First-principles data

According to PBEsol ΔSCF on r2SCAN geometries, a defect pair of a Sn atom occupying a Hf lattice site and a W atom occupying a Hf lattice site in monoclinic HfO2 (charge +2, atom: W with 7 O at 1.87 to 2.23 Å, part of the defect) (remark: such values missed their lab check, which had only other elements) has a ΔEB(W 4f) relative to W_Hf (q = +2) of -0.11 eV.